Simulation summary

With r²SCAN, we obtain for an O atom (bonded to 1 In and 3 Zn; 3.89 Å from the defect) at interstitial H (charge +1; as a hydroxyl; nearest metals Zn at 2.2 Å, Zn at 2.3 Å, Zn at 2.5 Å, Zn at 2.7 Å and Zn at 2.7 Å) in amorphous In-Zn-O with In:Zn = 1:3 (remark: such values missed their lab check; a learned potential made the glass) a ¹⁷O quadrupole coupling constant (C_Q) of -2.17 MHz and a quadrupolar asymmetry of 0.41.

Calculations on an O atom (bonded to 1 In, 1 Ga and 1 Zn; to 2 In, 1 Ga and 1 Zn without the defect; 1.90 Å from the defect) at an O vacancy (charge +2; the missing O was bonded to 2 In, 1 Ga and 1 Zn; nearest metals In at 2.0 Å, Zn at 2.0 Å, In at 2.4 Å, Ga at 2.6 Å and Ga at 3.6 Å) in amorphous In-Ga-Zn oxide (In:Ga:Zn = 2:3:1) with LAK on r2SCAN geometries (remark: such values missed their lab check; a learned potential made the glass) yield a ¹⁷O quadrupole coupling constant (C_Q) of 3.78 MHz.

With LAK on r2SCAN geometries, we obtain for an O atom (bonded to 2 Ga and 1 Zn; 2.87 Å from the defect) at an O vacancy holding two H (charge 0; as two H on metals; the missing O was bonded to 2 Ga and 1 Zn; nearest metals Ga at 1.7 Å, Ga at 2.9 Å, Ga at 3.1 Å, Zn at 3.6 Å and Ga at 3.7 Å) in amorphous Ga-Zn oxide (Ga:Zn = 1:1) (remark: such values missed their lab check; a learned potential made the glass; includes a lasting rearrangement of the glass; the sign means little, as η is near 1) a ¹⁷O quadrupole coupling constant (C_Q) of 3.78 MHz.

With LAK on r2SCAN geometries, we obtain for an O atom (bonded to 3 Zn; 3.40 Å from the defect) at an O vacancy holding one H (charge +1; as H on metal; the missing O was bonded to 1 Ga and 3 Zn; nearest metals Ga at 1.9 Å, Zn at 2.0 Å, Zn at 2.5 Å, Zn at 2.6 Å and Zn at 3.5 Å) in amorphous Ga-Zn-O with Ga:Zn = 1:2 (remark: such values missed their lab check; a learned potential made the glass) a ¹⁷O quadrupole coupling constant (C_Q) of 2.65 MHz.

With r²SCAN, we obtain for an O atom (bonded to 2 Ga and 2 Zn at 1.88 to 2.15 Å) in non-crystalline In–Ga–Zn oxide with [In]:[Ga]:[Zn] = 1:4:1 (pristine, quenched model 7) (remark: such values missed their lab check; a learned potential made the glass) a ¹⁷O quadrupole coupling constant (C_Q) of -1.56 MHz and a quadrupolar asymmetry of 0.67.

Calculations on an O atom (bonded to 1 In and 3 Zn; 2.95 Å from the defect) at interstitial H (charge -1; as H on metal; nearest metals Zn at 1.7 Å, Zn at 1.7 Å, Zn at 2.5 Å, Zn at 2.7 Å and In at 3.0 Å) in non-crystalline In–Ga–Zn oxide with [In]:[Ga]:[Zn] = 2:1:3 with HSE06 on r2SCAN geometries (remark: such values missed their lab check; a learned potential made the glass; usually not the lowest form at this charge; includes a lasting rearrangement of the glass) yield a ¹⁷O quadrupole coupling constant (C_Q) of 3.39 MHz.

With LAK on r2SCAN geometries, we obtain for an O atom (bonded to 2 In and 2 Zn; 2.93 Å from the defect) at an O vacancy holding one H (charge +1; as H on metal; the missing O was bonded to 4 In; nearest metals In at 2.1 Å, In at 2.2 Å, In at 2.4 Å, In at 2.8 Å and Zn at 3.7 Å) in amorphous In-Zn oxide (In:Zn = 2:1) (remark: such values missed their lab check; a learned potential made the glass; the structure isn't a minimum in HSE06) a ¹⁷O quadrupole coupling constant (C_Q) of 3.73 MHz.

With r²SCAN, we obtain for an O atom (bonded to 4 In; 3.94 Å from the defect) at interstitial H (charge +1; as a hydroxyl; nearest metals In at 2.5 Å, In at 2.6 Å, In at 2.7 Å, In at 2.8 Å and Zn at 2.9 Å) in amorphous In-Zn-O with In:Zn = 5:1 (remark: such values missed their lab check; a learned potential made the glass) a ¹⁷O quadrupole coupling constant (C_Q) of 2.42 MHz and a quadrupolar asymmetry of 0.34.

Calculations on an O atom (bonded to 3 Ga; 2.63 Å from the defect) at an O vacancy holding two H (charge 0; as two H on metals; the missing O was bonded to 3 Ga; nearest metals Ga at 1.9 Å, Ga at 1.9 Å, Ga at 2.1 Å, Ga at 3.1 Å and Ga at 3.6 Å) in amorphous In-Ga oxide (In:Ga = 1:5) with HSE06 on r2SCAN geometries (remark: such values missed their lab check; a learned potential made the glass; the sign means little, as η is near 1) yield a ¹⁷O quadrupole coupling constant (C_Q) of 2.80 MHz.

Calculations on an O atom (bonded to 3 Ga; 2.99 Å from the defect) at interstitial H (charge +1; as a hydroxyl; nearest metals Ga at 2.3 Å, Ga at 2.3 Å, Ga at 2.5 Å, Ga at 2.5 Å and Ga at 3.1 Å) in amorphous form of Ga2O3 with HSE06 on r2SCAN geometries (remark: such values missed their lab check; a learned potential made the glass) yield a ¹⁷O quadrupole coupling constant (C_Q) of 7.51 MHz.

With LAK on r2SCAN geometries, we obtain for an O atom (bonded to 1 Ga and 2 Zn; 3.33 Å from the defect) at interstitial H (charge -1; as a hydroxyl; nearest metals Ga at 2.4 Å, Zn at 2.5 Å, Ga at 2.7 Å, Zn at 2.8 Å and Ga at 2.9 Å) in amorphous Ga-Zn oxide (Ga:Zn = 2:1) (remark: such values missed their lab check; a learned potential made the glass; metals trap two of the electrons; includes a lasting rearrangement of the glass) a ¹⁷O quadrupole coupling constant (C_Q) of 4.10 MHz.

With HSE06 on r2SCAN geometries, we obtain for an O atom (bonded to 1 In and 3 Zn; 3.83 Å from the defect) at interstitial H (charge -1; as a hydroxyl; nearest metals Zn at 2.5 Å, Zn at 2.6 Å, Ga at 2.7 Å, In at 2.9 Å and Zn at 3.0 Å) in non-crystalline In–Ga–Zn oxide with [In]:[Ga]:[Zn] = 1:1:2 (remark: such values missed their lab check; a learned potential made the glass; metals trap two of the electrons, and in HSE06 such forms are almost never as stable as charge +1; includes a lasting rearrangement of the glass) a ¹⁷O quadrupole coupling constant (C_Q) of 2.52 MHz.

Calculations on an O atom (bonded to 3 Ga; 3.75 Å from the defect) at an O vacancy (charge +2; the missing O was bonded to 4 Ga; nearest metals Ga at 2.0 Å, Ga at 2.1 Å, Ga at 2.3 Å, Ga at 2.4 Å and Ga at 3.6 Å) in amorphous Ga-Zn-O with Ga:Zn = 5:1 with LAK on r2SCAN geometries (remark: such values missed their lab check; a learned potential made the glass) yield a ¹⁷O quadrupole coupling constant (C_Q) of 4.97 MHz.

Calculations on an O atom (bonded to 2 In and 1 Ga; 3.71 Å from the defect) at an O vacancy (charge 0; the missing O was bonded to 2 In and 1 Ga; nearest metals In at 1.6 Å, Ga at 1.7 Å, In at 2.2 Å, In at 3.1 Å and Zn at 3.5 Å) in amorphous In-Ga-Zn oxide (In:Ga:Zn = 3:1:1) with r²SCAN (remark: such values missed their lab check; a learned potential made the glass) yield a ¹⁷O quadrupole coupling constant (C_Q) of 5.04 MHz and a quadrupolar asymmetry of 0.62.

Calculations on an O atom (bonded to 4 In at 2.14 to 2.29 Å) in non-crystalline In–Ga–Zn oxide with [In]:[Ga]:[Zn] = 5:1:3 (pristine, quenched model 5) with HSE06 on r2SCAN geometries (remark: such values missed their lab check; a learned potential made the glass; the sign means little, as η is near 1) yield a ¹⁷O quadrupole coupling constant (C_Q) of 3.97 MHz.

Calculations on an O atom (bonded to 3 In and 1 Ga at 2.06 to 2.26 Å) in amorphous In-Ga-O with In:Ga = 2:1 (pristine, quenched model 5) with HSE06 on r2SCAN geometries (remark: such values missed their lab check; a learned potential made the glass) yield a ¹⁷O quadrupole coupling constant (C_Q) of -1.74 MHz.

Calculations on an O atom (bonded to 2 In and 1 Ga; 2.86 Å from the defect) at interstitial H (charge +1; as a hydroxyl; nearest metals Zn at 2.4 Å, Zn at 2.5 Å, In at 2.6 Å, Ga at 2.6 Å and Ga at 2.8 Å) in non-crystalline In–Ga–Zn oxide with [In]:[Ga]:[Zn] = 4:1:1 with r²SCAN (remark: such values missed their lab check; a learned potential made the glass) yield a ¹⁷O quadrupole coupling constant (C_Q) of 4.35 MHz and a quadrupolar asymmetry of 0.72.

With LAK on r2SCAN geometries, we obtain for an O atom (bonded to 2 In and 1 Ga; 3.61 Å from the defect) at interstitial H (charge +1; as a hydroxyl; nearest metals In at 2.5 Å, In at 2.6 Å, In at 2.7 Å, Ga at 2.8 Å and Ga at 2.8 Å) in amorphous In-Ga-O with In:Ga = 1:1 (remark: such values missed their lab check; a learned potential made the glass; includes a lasting rearrangement of the glass) a ¹⁷O quadrupole coupling constant (C_Q) of 5.17 MHz.

Calculations on an O atom (bonded to 4 In; 3.40 Å from the defect) at an O vacancy (charge +2; the missing O was bonded to 4 In; nearest metals In at 2.1 Å, In at 2.2 Å, In at 2.4 Å, In at 2.6 Å and In at 3.5 Å) in amorphous In-Ga-O with In:Ga = 3:1 with r²SCAN (remark: such values missed their lab check; a learned potential made the glass; the structure isn't a minimum in HSE06) yield a ¹⁷O quadrupole coupling constant (C_Q) of -3.46 MHz and a quadrupolar asymmetry of 0.59.

With r²SCAN, we obtain for an O atom (bonded to 1 In and 2 Ga at 1.80 to 2.15 Å) in amorphous In-Ga-O with In:Ga = 1:2 (pristine, quenched model 6) (remark: such values missed their lab check; a learned potential made the glass) a ¹⁷O quadrupole coupling constant (C_Q) of 5.47 MHz and a quadrupolar asymmetry of 0.22.

Calculations on an O atom (bonded to 2 Ga and 1 Zn; 3.56 Å from the defect) at interstitial H (charge -1; as H on metal; nearest metals Zn at 1.7 Å, Zn at 1.9 Å, Zn at 2.0 Å, Zn at 3.1 Å and Zn at 3.4 Å) in non-crystalline In–Ga–Zn oxide with [In]:[Ga]:[Zn] = 1:3:6 with r²SCAN (remark: such values missed their lab check; a learned potential made the glass; usually not the lowest form at this charge; includes a lasting rearrangement of the glass) yield a ¹⁷O quadrupole coupling constant (C_Q) of 5.02 MHz and a quadrupolar asymmetry of 0.35.

Calculations on an O atom (bonded to 2 In, 1 Ga and 1 Zn; 3.12 Å from the defect) at interstitial H (charge +1; as a hydroxyl; nearest metals In at 2.5 Å, In at 2.5 Å, In at 2.6 Å, In at 3.1 Å and Ga at 3.3 Å) in amorphous In-Ga-Zn oxide (In:Ga:Zn = 3:2:1) with LAK on r2SCAN geometries (remark: such values missed their lab check; a learned potential made the glass) yield a ¹⁷O quadrupole coupling constant (C_Q) of 1.87 MHz.

With LAK on r2SCAN geometries, we obtain for an O atom (bonded to 3 Zn; 3.97 Å from the defect) at an O vacancy holding two H (charge +2; as one H on metal and a hydroxyl; the missing O was bonded to 2 Ga and 1 Zn; nearest metals Ga at 1.7 Å, Zn at 2.0 Å, Ga at 2.9 Å, Zn at 3.0 Å and Ga at 3.3 Å) in amorphous Ga-Zn-O with Ga:Zn = 1:5 (remark: such values missed their lab check; a learned potential made the glass) a ¹⁷O quadrupole coupling constant (C_Q) of 4.41 MHz.

With LAK on r2SCAN geometries, we obtain for an O atom (bonded to 3 In and 1 Zn; 2.78 Å from the defect) at an O vacancy holding one H (charge +1; as H on metal; the missing O was bonded to 2 Ga and 1 Zn; nearest metals Ga at 1.7 Å, Zn at 2.1 Å, Ga at 2.8 Å, Zn at 2.9 Å and In at 3.4 Å) in non-crystalline In–Ga–Zn oxide with [In]:[Ga]:[Zn] = 2:1:2 (remark: such values missed their lab check; a learned potential made the glass; includes a lasting rearrangement of the glass; the sign means little, as η is near 1) a ¹⁷O quadrupole coupling constant (C_Q) of -1.78 MHz.